First-principles data

[DFT-r2SCAN] Ca4GeS5 in I4: linear pressure coefficient of Eg = -89.2 meV/GPa, calculated band gap volume deformation potential = 5.11 eV, calculated direct band gap deformation potential ∂Eg,dir/∂ln V = 4.16 eV, bulk modulus under hydrostatic loading = 57.3 GPa
[r2SCAN+rVV10] C12H9EuN2O8 in Cc: linear pressure coefficient of Eg = 33.7 meV/GPa, calculated band gap volume deformation potential = -0.79 eV, calculated direct band gap deformation potential ∂Eg,dir/∂ln V = -0.79 eV, logarithmic derivative of the magnetic moment with respect to volume = 0.11, bulk modulus under hydrostatic loading = 23.4 GPa
[DFT-r2SCAN] half-Heusler TiPtSn: linear pressure coefficient of Eg = 6.7 meV/GPa, calculated band gap volume deformation potential = -1.01 eV, calculated direct band gap deformation potential ∂Eg,dir/∂ln V = -2.32 eV, bulk modulus under hydrostatic loading = 151 GPa
[r2SCAN+rVV10] trigonal SnSb4Se7 in #164: linear pressure coefficient of Eg = -133 meV/GPa, calculated band gap volume deformation potential = 4.54 eV, calculated direct band gap deformation potential ∂Eg,dir/∂ln V = 4.54 eV, bulk modulus under hydrostatic loading = 34.1 GPa
[DFT-r2SCAN] monoclinic KVTeO5 in #14: linear pressure coefficient of Eg = -46.4 meV/GPa, calculated band gap volume deformation potential = 1.38 eV, calculated direct band gap deformation potential ∂Eg,dir/∂ln V = 1.43 eV, bulk modulus under hydrostatic loading = 29.7 GPa
[r2SCAN+rVV10] monoclinic InTeF in #11: linear pressure coefficient of Eg = -127 meV/GPa, calculated band gap volume deformation potential = 2.69 eV, calculated direct band gap deformation potential ∂Eg,dir/∂ln V = 1.48 eV, bulk modulus under hydrostatic loading = 21.1 GPa
[DFT-r2SCAN] orthorhombic calcium magnesium dioxide (CaMgO2) in #62: linear pressure coefficient of Eg = 42.1 meV/GPa, calculated band gap volume deformation potential = -5.34 eV, calculated direct band gap deformation potential ∂Eg,dir/∂ln V = -5.34 eV, bulk modulus under hydrostatic loading = 127 GPa
[DFT-r2SCAN] tetragonal InSb4F13 in #82: linear pressure coefficient of Eg = -192 meV/GPa, calculated band gap volume deformation potential = 4.12 eV, calculated direct band gap deformation potential ∂Eg,dir/∂ln V = 3.71 eV, bulk modulus under hydrostatic loading = 21.4 GPa
[r2SCAN+rVV10] orthorhombic Ba3ScP3 in #62: linear pressure coefficient of Eg = -7.9 meV/GPa, calculated band gap volume deformation potential = 0.29 eV, calculated direct band gap deformation potential ∂Eg,dir/∂ln V = 1.60 eV, bulk modulus under hydrostatic loading = 37.3 GPa
[r2SCAN+rVV10] triclinic C18H10F12I2N2 in #2: linear pressure coefficient of Eg = -94.3 meV/GPa, calculated band gap volume deformation potential = 1.10 eV, calculated direct band gap deformation potential ∂Eg,dir/∂ln V = 1.10 eV, bulk modulus under hydrostatic loading = 11.7 GPa
[DFT-r2SCAN] tetragonal YCuOS in #129: linear pressure coefficient of Eg = 52.2 meV/GPa, calculated band gap volume deformation potential = -5.09 eV, calculated direct band gap deformation potential ∂Eg,dir/∂ln V = -5.09 eV, bulk modulus under hydrostatic loading = 97.5 GPa
[DFT-r2SCAN] Ag2SnGeS4 in Pmn21: linear pressure coefficient of Eg = 37.7 meV/GPa, calculated band gap volume deformation potential = -1.56 eV, calculated direct band gap deformation potential ∂Eg,dir/∂ln V = 0.02 eV, bulk modulus under hydrostatic loading = 41.4 GPa
[r2SCAN+rVV10] monoclinic C4H7I2NS2 in #9: linear pressure coefficient of Eg = 44.9 meV/GPa, calculated band gap volume deformation potential = -0.53 eV, calculated direct band gap deformation potential ∂Eg,dir/∂ln V = -0.04 eV, bulk modulus under hydrostatic loading = 11.7 GPa
[DFT-r2SCAN] cubic Cs2RbLuF6 in #225: linear pressure coefficient of Eg = 74.9 meV/GPa, calculated band gap volume deformation potential = -2.50 eV, calculated direct band gap deformation potential ∂Eg,dir/∂ln V = -2.50 eV, bulk modulus under hydrostatic loading = 33.5 GPa
[r2SCAN+rVV10] orthorhombic MgInSb in #62: linear pressure coefficient of Eg = 14.3 meV/GPa, calculated band gap volume deformation potential = -0.52 eV, calculated direct band gap deformation potential ∂Eg,dir/∂ln V = 0.20 eV, bulk modulus under hydrostatic loading = 36.5 GPa
[r2SCAN+rVV10] monoclinic C12H12Br4O2 in #15: linear pressure coefficient of Eg = -37.1 meV/GPa, calculated band gap volume deformation potential = 0.45 eV, calculated direct band gap deformation potential ∂Eg,dir/∂ln V = 0.36 eV, bulk modulus under hydrostatic loading = 12.2 GPa
[DFT-r2SCAN] monoclinic AuTeO4 in #12: linear pressure coefficient of Eg = 39.3 meV/GPa, calculated band gap volume deformation potential = -4.12 eV, calculated direct band gap deformation potential ∂Eg,dir/∂ln V = -3.95 eV, bulk modulus under hydrostatic loading = 105 GPa
[r2SCAN+rVV10] orthorhombic ZrSnTe3 in #62: linear pressure coefficient of Eg = -56.2 meV/GPa, calculated band gap volume deformation potential = 1.25 eV, calculated direct band gap deformation potential ∂Eg,dir/∂ln V = 1.27 eV, bulk modulus under hydrostatic loading = 22.2 GPa
[r2SCAN+U] monoclinic InVF4 in #15: linear pressure coefficient of Eg = -153 meV/GPa, calculated band gap volume deformation potential = 5.25 eV, calculated direct band gap deformation potential ∂Eg,dir/∂ln V = 5.15 eV, logarithmic derivative of the magnetic moment with respect to volume = 0.01, bulk modulus under hydrostatic loading = 34.2 GPa
[DFT-r2SCAN] orthorhombic CaMg3O4 in #47: linear pressure coefficient of Eg = 56.8 meV/GPa, calculated band gap volume deformation potential = -8.43 eV, calculated direct band gap deformation potential ∂Eg,dir/∂ln V = -8.43 eV, bulk modulus under hydrostatic loading = 149 GPa
[r2SCAN+rVV10] triclinic C6H5IN2O2 in #2: linear pressure coefficient of Eg = -96.9 meV/GPa, calculated band gap volume deformation potential = 1.24 eV, calculated direct band gap deformation potential ∂Eg,dir/∂ln V = 1.06 eV, bulk modulus under hydrostatic loading = 12.8 GPa
[r2SCAN+rVV10] C7H8N2O4 in P-1: linear pressure coefficient of Eg = -358 meV/GPa, calculated band gap volume deformation potential = 4.97 eV, calculated direct band gap deformation potential ∂Eg,dir/∂ln V = 4.97 eV, bulk modulus under hydrostatic loading = 13.9 GPa
[r2SCAN+U] Co3MnO8 in P63mc: linear pressure coefficient of Eg = -9.4 meV/GPa, calculated band gap volume deformation potential = 1.49 eV, logarithmic derivative of the magnetic moment with respect to volume = 0.97, bulk modulus under hydrostatic loading = 158 GPa
[DFT-r2SCAN] Ag2ZnAlF7 in Imma: linear pressure coefficient of Eg = -19.8 meV/GPa, calculated band gap volume deformation potential = 1.72 eV, calculated direct band gap deformation potential ∂Eg,dir/∂ln V = 1.67 eV, bulk modulus under hydrostatic loading = 87.0 GPa
[DFT-r2SCAN] Pb4Zr3TiO12 in I4mm: linear pressure coefficient of Eg = 4.0 meV/GPa, calculated band gap volume deformation potential = -0.45 eV, bulk modulus under hydrostatic loading = 113 GPa
[r2SCAN+U+rVV10] monoclinic Mo2NCl8 in #13: linear pressure coefficient of Eg = -75.4 meV/GPa, calculated band gap volume deformation potential = 0.86 eV, calculated direct band gap deformation potential ∂Eg,dir/∂ln V = 0.86 eV, logarithmic derivative of the magnetic moment with respect to volume = -0.10, bulk modulus under hydrostatic loading = 11.4 GPa
[DFT-r2SCAN] orthorhombic Sr3VO6 in #36: linear pressure coefficient of Eg = -8.0 meV/GPa, calculated band gap volume deformation potential = 0.50 eV, calculated direct band gap deformation potential ∂Eg,dir/∂ln V = 0.50 eV, logarithmic derivative of the magnetic moment with respect to volume = 0.13, bulk modulus under hydrostatic loading = 62.0 GPa
[DFT-r2SCAN] rhombohedral molybdic anhydride (MoO3) in #161: linear pressure coefficient of Eg = 93.4 meV/GPa, calculated band gap volume deformation potential = -2.67 eV, calculated direct band gap deformation potential ∂Eg,dir/∂ln V = -2.95 eV, bulk modulus under hydrostatic loading = 28.6 GPa
[r2SCAN+U] CaMnAl4SiO3(PO4)3(OH)5 in C2/m: linear pressure coefficient of Eg = 25.2 meV/GPa, calculated band gap volume deformation potential = -2.75 eV, calculated direct band gap deformation potential ∂Eg,dir/∂ln V = -2.74 eV, logarithmic derivative of the magnetic moment with respect to volume = 0.01, bulk modulus under hydrostatic loading = 109 GPa
[DFT-r2SCAN] trigonal SrIr2P2 in #154: linear pressure coefficient of Eg = 12.5 meV/GPa, calculated band gap volume deformation potential = -1.78 eV, calculated direct band gap deformation potential ∂Eg,dir/∂ln V = -1.78 eV, bulk modulus under hydrostatic loading = 142 GPa
[r2SCAN+rVV10] triclinic C6H16Br6N4O4Re in #2: linear pressure coefficient of Eg = -54.8 meV/GPa, calculated band gap volume deformation potential = 0.90 eV, calculated direct band gap deformation potential ∂Eg,dir/∂ln V = -1.01 eV, logarithmic derivative of the magnetic moment with respect to volume = 0.03, bulk modulus under hydrostatic loading = 16.4 GPa
[r2SCAN+U] trigonal BaMnSnF6 in #143: linear pressure coefficient of Eg = -30.5 meV/GPa, calculated band gap volume deformation potential = 1.49 eV, calculated direct band gap deformation potential ∂Eg,dir/∂ln V = 1.51 eV, logarithmic derivative of the magnetic moment with respect to volume = 0.00, bulk modulus under hydrostatic loading = 49.1 GPa